First-principles data

According to DFT (LDA), RhSn2 in Pnma, #62 (remark: doubtful: it includes the strain energy of another functional's geometry) has a formation energy of -0.28 eV per atom.

At the DFT-PBEsol level, CsNaMnH6 in F-43m, #216 shows a formation energy of -0.03 eV per atom.

According to rev-vdW-DF2, LiCu3 in Pm-3m has a formation energy of -0.04 eV per atom.

According to rev-vdW-DF2, Zr2SnS3Se3 in P3m1, #156 has a formation energy of -1.14 eV per atom.

According to DFT-PBEsol, Be2Hg3SSe4 in I-4m2 has a formation energy of -0.38 eV per atom.

At the PET-OMat-S (machine-learned potential) level, WPt2S4Te2 in C2/m, #12 shows a formation energy of -0.19 eV per atom.

According to PET-OMat-S+D3(BJ) (machine-learned potential), MgCu2TiTe4 in I-42m, #121 has a formation energy of -0.30 eV per atom.

According to MACE-MPA-0 (machine-learned potential), Cd3MgS2Te2 in R3m has a formation energy of -0.65 eV per atom.